Simulation summary

K$_{2}$MoBr$_{6}$ [#87] by r2SCAN+U → maximum on-site magnetic moment 1.64 μ_B, μ$_{0M}$ 0.00 T, ferromagnetic stabilization energy relative to the lowest competing magnetic order -2 meV per magnetic atom
CeNi$_{2}$Al$_{5}$ [#71] by DFT (r2SCAN) → maximum on-site magnetic moment 0.89 μ_B, abs(P(E$_{F}$)) 19 %